Simulation summary

bixbyite Sc$_2$O$_3$, (111) surface plane, terminated by 3 O, with 3 O and 3 O beneath, from the bulk band edges
functional: DFT-r2SCAN
E$_{vac}$ − E$_{CBM}$: 2.31 eV

W$_4$Gd$_2$O$_{15}$ in P-1, (010) surface plane, O-terminated, with O and W beneath, from the bulk band edges
functional: DFT-r2SCAN
E$_{vac}$ − E$_{CBM}$: 3.93 eV

TiCu$_2$Rb$_2$S$_4$ in P4$_2$/mcm, (100) surface plane, terminated by a half layer of Cu, with Rb beneath, from the bulk band edges
functional: DFT-r2SCAN
E$_{vac}$ − E$_{CBM}$: 1.87 eV

In$_2$AsP in P-4m2, (100) surface plane, InAs-terminated, with InP beneath, from the bulk band edges
functional: DFT-HSE06
E$_{vac}$ − E$_{CBM}$: 4.46 eV